Calculated properties

When an additional B atom in a-Ta2N (averaged over supercells, no ZPE correction) is calculated with PBEsol on rescaled r²SCAN geometries (remark: not checked against measurements; a learned potential made the glass), the solution energy at the most stable site (per atom, from α-rhombohedral B) is -1.48 eV.
When the lithium–yttrium neutral-atom pair in isolation (pair energy minus the sum of the isolated-atom energies, lowest state found) is calculated with scalar-relativistic Hartree-Fock (remark: not checked against measurements), the energy relative to the separated atoms at R = 2.4 Å is 0.201 eV.
We ran PBEsol on TiO2:Dy (rutile, 2 Dy_Ti + 1 V_O in 8 f.u.) (Imm2 symmetry, lowest in energy of the configurations tested, relaxed at zero stress, axes as in ideal rutile (a ≤ b)) (remark: the same calculation in r2SCAN+rVV10 missed its lab check; undoped rutile TiO2 comes out much too soft) and found that its wavenumber of the soft transverse optical phonon polarised along a is 242 cm^-1, its frequency of the soft mode polarized along b is 242 cm^-1, its soft-mode frequency along the c axis is 109 cm^-1, its fractional soft-mode contribution to ε_ion along a is 0.31, its soft-mode fraction of the ionic dielectric constant along b is 0.31 and its fraction of the c-axis ionic permittivity due to the soft mode is 0.29.
We ran HSE06 on r²SCAN geometries on an interstitial Cu atom in a-SiOₓ (x = 1.75) (net charge 0, mean of per-cell minimum-energy sites) (remark: not checked against measurements; the glass is a bond-switching model) and found that its formation energy with μ_Cu set to the energy of an isolated Cu atom is -0.05 eV.